We ran DFT-PBEsol on the O6SnSr2Ti(100) surface (space group I4/m, no. 87) (5.6 Å thick layer) and found that its electron affinity χ is 2.44 eV. When the chalcopyrite AlCuSe2(110) surface (space group I-42d, no. 122) (7.9 Å thick layer) is calculated with DFT-PBEsol, the electron affinity χ is 4.04 eV.